formula, case, method, remark, ω_soft (E ∥ a) [cm⁻¹], frequency of the soft mode polarized along b [cm⁻¹], soft-mode frequency (E ∥ c) [cm⁻¹], a-axis soft-mode contribution normalized to the a-axis ionic dielectric constant, Δε_soft/ε_ion along b, ratio of the soft-mode dielectric strength to the ionic permittivity along c
anatase modification of TiO2, "(001)-oriented film under -2% biaxial strain, space group I41/amd, axes of the ideal anatase cell with a ≤ b", DFT (PBEsol), the same calculation in r2SCAN+rVV10 missed its lab check; r2SCAN+rVV10 missed a lab check of how strain shifts anatase's soft mode, 255, 255, 320, 0.63, 0.63, 1
rutile TiO2 with 2 Ti replaced by Y and 1 oxygen vacancy in a supercell of 24 formula units, "space group P1, lowest-energy configuration sampled, fully relaxed at zero pressure, a ≤ b in the parent rutile frame", r2SCAN+rVV10, "this method missed its lab check; the rutile cell can't hold a distortion that may lower it; the cell is polar, so this may be a frozen ferroelectric's response; undoped rutile TiO2 comes out much too soft", 125, 39, 39, 0.08, 0.29, 0.26
"perovskite-type SrTiO3 with 2 Y and 1 vacancy, both on the Sr sublattice, per 8 formula units", "lowest arrangement found, stress-free, space group Pmm2, pseudocubic axes a ≤ b ≤ c", DFT (PBEsol), "the same calculation in r2SCAN+rVV10 missed its lab check; the cell is polar, so this may be a frozen ferroelectric's response; omits the quantum motion that keeps real SrTiO3 non-polar", 89, 90, 158, 0.21, 0.22, 0.13
rutile-phase TiO2 containing 1 Sc in place of Ti and 1 F in place of O per 16 formula units, "lowest-energy configuration in the search, zero-stress geometry, symmetry Cm, a ≤ b along the parent rutile axes", DFT (PBEsol), "the same calculation in r2SCAN+rVV10 missed its lab check; functionals disagree on how polar it is; the cell is polar, so this may be a frozen ferroelectric's response; undoped rutile TiO2 comes out much too soft", 31, 31, 51, 0.65, 0.65, 0.47